| Crystal | Symmetry | Case | Method | Remark | Result | experiment |
|---|---|---|---|---|---|---|
| monoclinic Cs2TlP7 | Cc, no. 9 | (31-1) face | r2SCAN+rVV10 | - | E_surf 0.27 J m⁻² | - |
| rhombohedral Ag2PdO3 | R32, no. 155 | temperature: 900, bands: hse06 | Boltzmann transport with scattering in proportion to the density of states (r2SCAN's bands fitted to HSE06's, with spin-orbit coupling) | - | Seebeck coefficient α (no doping, 900 K, 1/τ ∝ DOS) -501 μV K⁻¹ | - |
| triclinic CuV3O8 | P-1, no. 2 | - | HSE | - | theoretical lowest direct bandgap 2.59 eV | - |
| rhombohedral Ho6IrO12 | R-3, no. 148 | - | HSE | 4f levels left out | theoretical electronic band gap 2.02 eV | - |
| rhombohedral RbTaO3 | R3m, no. 160 | - | a fit to the RPA's screening (on r2SCAN's bands) | - | range-separation parameter μ 1.41 Å⁻¹ | - |
| Pt8AsS15 | P2/m | - | HSE | - | theoretical electronic band gap 1.11 eV | - |
| orthorhombic PbHfO3 | Pbam, no. 55 | - | r²SCAN | - | ρ 10.22 g cm⁻³; cohesive energy E_c 6.30 eV atom⁻¹ | - |
| triclinic NaAg3Ti2Se6 | P1, no. 1 | - | r2SCAN+rVV10 | - | ρ 5.88 g cm⁻³; formation energy ΔE_cp relative to the most competing phases 59 meV atom⁻¹; cohesive energy E_c 3.87 eV atom⁻¹ | - |
| monoclinic CdSiO3 | C2/c, no. 15 | - | r²SCAN | - | ρ 5.13 g cm⁻³; formation energy ΔE_cp relative to the most competing phases 21 meV atom⁻¹; cohesive energy E_c 5.20 eV atom⁻¹ | CdSiO3 (rhombic): density 4.93 g/cm³ |
| trigonal Y5Mg2In15Sn2N24 | P3, no. 143 | - | r²SCAN | - | theoretical electronic band gap 0.11 eV | - |
| trigonal TlNbO2F2 | P31m, no. 157 | - | HSE | - | theoretical electronic band gap 4.26 eV | - |
| rhombohedral CrMoO3 | R-3, no. 148 | - | r2SCAN+U | - | compression modulus 214 GPa | - |
| rhombohedral YBiSe2 | R-3m, no. 166 | start: PBEsol | G0W0 from PBEsol | - | inelastic lifetime τ of 2 eV electrons from PBEsol-based G0W0 7.7 fs; electron λ_inel (2 eV, G₀W₀ on PBEsol) 3.5 nm; G0W0/PBEsol hot-hole lifetime at 2 eV 12.4 fs; hole λ_inel (2 eV, G₀W₀ on PBEsol) 3.5 nm; electron λ_inel (5 eV, G₀W₀ on PBEsol) 1.6 nm | - |
| rhombohedral NaAg7Ta8O24 | R3, no. 146 | - | r²SCAN | - | compression modulus 106 GPa | - |
| Ni2MnO3 | P-3m1 | - | r2SCAN with the gap of HSE06, with independent particles | - | imaginary part of the film's refractive index at 193 nm 0.69; film refractive index at 193 nm 1.78 | - |
| Cs2RbAg2GaS4 | P21/c | - | r2SCAN+rVV10 | - | theoretical electronic band gap 2.48 eV | - |